At the r2SCAN on HSE06 geometries level, Mn on Hf's site in monoclinic HfO2 in P21/c (charge +2, spin 5/2, about C1 symmetry, nucleus: Mn with 6 O at 1.83 to 2.05 Å, part of the defect and with the most spin) (remark: transition-metal guests' couplings missed their lab check; the orbital term is left out, and may be large) shows an isotropic ⁵⁵Mn hyperfine coupling a of -70.1 MHz and an axial ⁵⁵Mn hyperfine coupling b (A∥ = a + 2b) of 3.43 MHz.